First-principles data

With LAK on r2SCAN geometries, we obtain for an In atom (bonded to 6 O; 3.39 Å from the defect) at interstitial H (charge -1; as H on metal; nearest metals In at 1.8 Å, In at 2.3 Å, In at 2.5 Å, In at 2.5 Å and In at 3.2 Å) in amorphous In2O3 (remark: such values missed their lab check, which had only other elements; a learned potential made the glass; usually not the lowest form at this charge) a C_Q(¹¹⁵In) of -301 MHz.

Calculations on an In atom (bonded to 6 O at 2.11 to 2.45 Å) in amorphous InGaZnO4 quenched at 3 K/ps (defect-free, quenched sample 8) with HSE06 on r2SCAN geometries (remark: such values missed their lab check, which had only other elements; a learned potential made the glass) yield a C_Q(¹¹⁵In) of 241 MHz.

Calculations on an In atom (bonded to 6 O at 2.09 to 2.57 Å) in amorphous In-Ga-Zn oxide (In:Ga:Zn = 10:1:1) (defect-free, quenched sample 1) with r2SCAN with semicore states (remark: such values missed their lab check, which had only other elements; a learned potential made the glass) yield a C_Q(¹¹⁵In) of 227 MHz.

With LAK on r2SCAN geometries, we obtain for an In atom (bonded to 5 O; 2.84 Å from the defect) at interstitial H (charge +1; as a hydroxyl; nearest metals Zn at 2.4 Å, In at 2.6 Å, Zn at 2.6 Å, Ga at 2.7 Å and In at 2.8 Å) in amorphous InGaZnO_x (In/Ga/Zn molar ratio 2/1/1) (remark: such values missed their lab check, which had only other elements; a learned potential made the glass; includes a lasting rearrangement of the glass) a C_Q(¹¹⁵In) of -102 MHz.

With HSE06 on r2SCAN geometries, we obtain for an In atom (bonded to 6 O at 2.08 to 2.33 Å) in amorphous In-Ga oxide (In:Ga = 3:1) (defect-free, quenched sample 2) (remark: such values missed their lab check, which had only other elements; a learned potential made the glass) a C_Q(¹¹⁵In) of 317 MHz.

With LAK on r2SCAN geometries, we obtain for an In atom (bonded to 5 O at 2.05 to 2.48 Å) in amorphous InGaZnO_x (In/Ga/Zn molar ratio 1/2/1) (defect-free, quenched sample 1) (remark: such values missed their lab check, which had only other elements; a learned potential made the glass) a C_Q(¹¹⁵In) of 206 MHz.

Calculations on an In atom (bonded to 6 O at 2.05 to 2.41 Å) in amorphous InGaZnO_x (In/Ga/Zn molar ratio 3/1/2) (defect-free, quenched sample 4) with DFT (r2SCAN) (remark: such values missed their lab check, which had only other elements; a learned potential made the glass; the sign means little, as η is near 1) yield a C_Q(¹¹⁵In) of -306 MHz and a quadrupolar asymmetry of 0.99.

With HSE06 on r2SCAN geometries, we obtain for an In atom (bonded to 5 O; 3.93 Å from the defect) at an O vacancy holding one H (charge +1; as H on metal; the missing O was bonded to 1 In, 1 Ga and 2 Zn; nearest metals Ga at 1.7 Å, Zn at 2.1 Å, In at 2.5 Å, Zn at 2.8 Å and Zn at 3.5 Å) in amorphous InGaZnO_x (In/Ga/Zn molar ratio 4/2/3) (remark: such values missed their lab check, which had only other elements; a learned potential made the glass) a C_Q(¹¹⁵In) of -237 MHz.